hybrid DFT (HSE06) gives S on the O site paired with Ge on the Si site (S_O–Ge_Si) in α-quartz SiO2 (P3_221) (charge +1, spin 1/2, about C1 symmetry, nucleus: S with 1 Si at 2.18 Å and 1 Ge at 2.25 Å, part of the defect and with the most spin) (remark: the isotropic part lacks core polarization) an isotropic ³³S hyperfine constant of 23.2 MHz and a uniaxial hyperfine constant (A∥ − a)/2 of sulfur-33 of 83.1 MHz.